Simulation summary

* TiHf2N3 in P21/m, No. 11: GGA-PBEsol density of states within about 0.4 eV of the Fermi level 0.345 states/eV per atom
* GaIn3Cu2Te8 in F222, No. 22: MACE-MPA-0 (machine-learned potential) (remark: doubtful: it relaxed to a cell whose proportions differ from the given one's by over 8%) volume 33 Å³/atom
* Cu7GaSi2 in I4/mmm, (100) surface, 7.9 Å film: r²SCAN+SOC (remark: doubtful: it includes the strain energy of another functional's geometry) surface energy 1.2 J/m2
* ScCr2AlS6 in R3: HSE calculated widest gap near the Fermi level 1.543 eV, calculated gap between filled and empty levels 1.543 eV, largest spin moment on one atom 3.054 μB
* WTaS3Te in P1, No. 1, neutral Te antisite on the Ta site (TeTa) (6-fold site), 24 atoms per supercell: HISS density of states within about 0.4 eV of the Fermi level 0.265 states/eV per atom
* BiSn2In9 in P4/mmm, No. 123, neutral missing In atom (VIn) (site 1 of 4), 24-site supercell, all Δμ = 0 relative to the elemental phases: r²SCAN+D3(BJ)-ATM formation energy 0.3 eV
* Al7GaAs8 in Amm2, No. 38: HSE calculated widest gap near the Fermi level 2.136 eV, calculated gap between filled and empty levels 2.136 eV
* Ti12Zr6O in R-3m, No. 166: MACE-MPA-0 (machine-learned potential) elastic constant C44 32.66 GPa, Poisson's ratio (Hill average) 0.380, longitudinal speed of sound in a polycrystal 5.324 km/s, transverse speed of sound in a polycrystal 2.342 km/s, elastic Debye temperature 297.8 K